Simulation summary

compound & symmetry & case & method & remark & electron effective mass [electron masses] \\
\hline
monoclinic Sc₂Ge₂Se₅ & #8 & - & r²SCAN+SOC & doubtful & 0.82 \\
tetragonal GaZn₂LiSe₄ & #121 & - & PBEsol+U & - & 0.16 \\
rhombohedral Sr₂SiGeH₁₂ & #166 & - & DFT (PBEsol) & - & 0.29 \\
Tl2MnBrCl5 & I4mm & - & DFT-LDA & - & 0.59 \\
monoclinic GaAl₂InP₃As & #6 & - & DFT (PBEsol) & doubtful: two programs disagree under PBEsol & 0.31 \\
SrThBr6 & Pmma & sheet, 2 layers & rVV10 & doubtful & 8.94 \\
orthorhombic SrO₄Cl₂ & #68 & 2D form, 1-layer-thick film & PBEsol+D3 & - & 0.88 \\
cubic ordered Sr₀.₇₅Ca₀.₂₅O & #221 & - & rSCAN & - & 0.53 \\
rhombohedral BiLi₂CsBr₆ & #148 & - & DFT-LDA & - & 0.72 \\
orthorhombic TaYN₂O & #26 & - & TASK & doubtful & 1.07 \\
monoclinic Mg₅SrS₆ & #12 & - & DFT (PBEsol) & - & 0.45 \\
monoclinic TlLa₂NaSe₂S₂ & #10 & - & WC & - & 0.71 \\